{"compound": "Al(110) (Fm3̄m)/Ti₂Se(100) (Pnnm)", "method": "r2SCAN+rVV10", "interface separation energy [J/m^2]": 2.54, "shortest film–substrate distance [angstrom]": 2.53, "contact potential difference (CPD) [eV]": 0.368}
{"compound": "Cmcm TaB(010) on F-43m AlP(110)", "method": "r2SCAN+rVV10", "remark": "this method failed a lab check: work of separation", "interface separation energy [J/m^2]": 3.43}
{"compound": "GaAs0.4375Sb0.5625/In0.1875Al0.0625Ga0.75As0.5Sb0.5 on InP(001)", "method": "HSE06 with spin–orbit coupling", "conduction band offset E_c(second layer) − E_c(first layer) [eV]": -0.0666, "valence band offset E_v(first layer) − E_v(second layer) [eV]": 0.0272, "calculated bandgap of the first layer [eV]": 0.693, "calculated bandgap of the second layer [eV]": 0.653}
{"compound": "Co₂Al₉(101) (P2₁/c)/TiSi(001) (Pnma)", "method": "r2SCAN+rVV10", "interface separation energy [J/m^2]": 3.28, "shortest film–substrate distance [angstrom]": 2.23, "contact potential difference (CPD) [eV]": 0.259}
{"compound": "CsS(011) (Immm) on a RuP₂(010) (Pnnm) substrate", "method": "r2SCAN+rVV10 with HSE06 band edges", "valence band offset E_v(film) − E_v(substrate) [eV]": 0.668, "conduction band offset E_c(film) − E_c(substrate) [eV]": 2.33}
{"compound": "Fm-3m Ag(100) on Pnma LaYO3(100)", "method": "r2SCAN+rVV10", "shortest film–substrate distance [angstrom]": 2.34, "interface dipole barrier [eV]": 1.16}
{"compound": "Be₃Ta/a-HfO₂ stack", "method": "r2SCAN", "remark": "a learned potential made the glass; this method failed a lab check: effective work function on HfO₂", "effective work function (EWF) [eV]": 3.61}
{"compound": "(331) zinc-blende GaN surface", "method": "r2SCAN+rVV10", "remark": "may be polar", "surface energy [J/m^2]": 2.88}
{"compound": "TiN(100) (Fm3̄m)/TiNiSn(110) (F4̄3m), lattice match 2", "method": "r2SCAN+rVV10", "remark": "this method failed a lab check: work of separation", "interface separation energy [J/m^2]": 1.96}
{"compound": "Ca₃WO₆(101̄) (P2₁/c)/Si(100) (Fd3̄m), lattice match 3", "method": "r2SCAN+rVV10", "interface separation energy [J/m^2]": 1.58, "shortest film–substrate distance [angstrom]": 1.68, "interface dipole barrier [eV]": -1.45}
{"compound": "(001) Al₂Au₂Nd surface", "space_group": "P4/nmm, No. 129", "method": "r2SCAN", "surface energy [J/m^2]": 1.44}
{"compound": "Th₃P₄(100) (I4̄3d)/Si(100) (Fd3̄m)", "method": "r2SCAN+rVV10", "shortest film–substrate distance [angstrom]": 2.22, "interface dipole barrier [eV]": -1.15}
{"compound": "Co₂Si(100) (Pnma)/BiO₂(111) (C2/c)", "method": "r2SCAN+rVV10", "remark": "this method failed a lab check: work of separation", "interface separation energy [J/m^2]": 3.92}
{"compound": "Pb₃O₄(100) (Pbam)/BaTiO₃(110) (P4mm)", "method": "r2SCAN+rVV10", "interface separation energy [J/m^2]": 1.04, "shortest film–substrate distance [angstrom]": 2.01, "interface dipole barrier [eV]": 0.0854}
{"compound": "junction between In₀.₁₈₇₅Al₀.₆₈₇₅Ga₀.₁₂₅As and GaAs₀.₈₁₂₅P₀.₁₈₇₅ on GaAs(001)", "method": "HSE06 with spin–orbit coupling", "conduction band offset E_c(second layer) − E_c(first layer) [eV]": -0.125, "valence band offset E_v(first layer) − E_v(second layer) [eV]": -0.259, "calculated bandgap of the first layer [eV]": 1.84, "calculated bandgap of the second layer [eV]": 1.46}
{"compound": "ZnO/Cd0.1875Zn0.8125O on ZnO(10−10)", "method": "HSE06 with spin–orbit coupling", "conduction band offset E_c(second layer) − E_c(first layer) [eV]": -0.426, "calculated bandgap of the first layer [eV]": 2.47, "calculated bandgap of the second layer [eV]": 1.95}
{"compound": "Ba on Ge(111)", "method": "r2SCAN with HSE06 band edges", "Schottky barrier height for electrons [eV]": 0.739, "Schottky barrier height for holes [eV]": -0.0868}
{"compound": "I-42d SiO2(001) on P43212 Y2Ge2O7(001)", "method": "r2SCAN+rVV10", "shortest film–substrate distance [angstrom]": 1.59}
{"compound": "Ti₅Si₃(101̄0) (P6₃/mcm)/HgCdTe₂(100) (P4̄m2) [zincblende (110)], lattice match 2", "method": "r2SCAN+rVV10", "shortest film–substrate distance [angstrom]": 2.67, "interface dipole barrier [eV]": -0.635}
{"compound": "Bi₂Te₃(0001) (R3̄m)/TeO₂(110) (P4₁2₁2)", "method": "r2SCAN+rVV10", "interface separation energy [J/m^2]": 0.176, "shortest film–substrate distance [angstrom]": 3.47, "interface dipole barrier [eV]": -0.100}
{"compound": "Fm-3m BaSe(100) on R-3m RbLuO2(10-11), fit 2", "method": "r2SCAN+rVV10 with HSE06 band edges", "valence band offset E_v(film) − E_v(substrate) [eV]": 1.35, "conduction band offset E_c(film) − E_c(substrate) [eV]": -1.15}
{"compound": "CaWO₄(001) (I4₁/a) on a BaSnF₆(101̄0) (R3̄) substrate", "method": "r2SCAN+rVV10 with HSE06 band edges", "valence band offset E_v(film) − E_v(substrate) [eV]": 2.42, "conduction band offset E_c(film) − E_c(substrate) [eV]": 0.250}
{"compound": "TbNiSb(110) (F4̄3m)/CuGaS₂(110) (I4̄2d)", "method": "r2SCAN+rVV10", "interface separation energy [J/m^2]": 1.42, "shortest film–substrate distance [angstrom]": 2.26, "interface dipole barrier [eV]": -1.38}
{"compound": "Fm-3m Cs2PtCl6(111) on Fm-3m SrF2(111)", "method": "r2SCAN+rVV10", "interface separation energy [J/m^2]": 0.273, "shortest film–substrate distance [angstrom]": 2.78, "interface dipole barrier [eV]": -0.369}
{"compound": "KBr(100) (Fm3̄m) on a BiGaO₃(100) (Pcca) substrate", "method": "r2SCAN+rVV10 with HSE06 band edges", "valence band offset E_v(film) − E_v(substrate) [eV]": -0.379, "conduction band offset E_c(film) − E_c(substrate) [eV]": 2.20}
{"compound": "TaC(100) (Fm3̄m)/NaScO₂(101̄4) (R3̄m)", "method": "r2SCAN+rVV10", "shortest film–substrate distance [angstrom]": 2.22, "interface dipole barrier [eV]": 2.12}
{"compound": "a-Mg₀.₉Zr₀.₁O₁.₁/4H-SiC heterojunction", "method": "dielectric-dependent PBE0", "remark": "a learned potential made the glass", "calculated band-gap energy of the gate insulator [eV]": 5.74}
{"compound": "WS₂(0001) (P6₃/mmc) on an Al₂O₃(0001) (R3̄c) substrate", "method": "r2SCAN+rVV10 with HSE06 band edges", "valence band offset E_v(film) − E_v(substrate) [eV]": 1.65, "conduction band offset E_c(film) − E_c(substrate) [eV]": -5.05}
{"compound": "BP(001) covered by ZrSi₂", "method": "r2SCAN with HSE06 band edges", "remark": "this method failed a lab check: a barrier's change between two contacts on one III–V crystal; this method failed a lab check: a barrier's change between two nitrides or other such compounds on Si or Ge", "Schottky barrier height for electrons [eV]": 1.37, "Schottky barrier height for holes [eV]": 0.582}
{"compound": "GaAs(110) (F4̄3m) on a La₂O₃(110) (Ia3̄) substrate", "method": "r2SCAN+rVV10 with HSE06 band edges", "valence band offset E_v(film) − E_v(substrate) [eV]": 2.79, "conduction band offset E_c(film) − E_c(substrate) [eV]": -0.816}
{"compound": "BaZrN₂(001) (P4/nmm) on a GaP(110) (F4̄3m) substrate", "method": "r2SCAN+rVV10 with HSE06 band edges", "valence band offset E_v(film) − E_v(substrate) [eV]": 1.23, "conduction band offset E_c(film) − E_c(substrate) [eV]": 0.999}
{"compound": "film of HfC(100) (Fm3̄m) on BaTiO₃(100) (Amm2)", "method": "r2SCAN+rVV10 with HSE06 band edges", "remark": "this method failed a lab check: a barrier's change between two metals on one substrate", "Schottky barrier height for electrons [eV]": 0.265, "Schottky barrier height for holes [eV]": 3.25}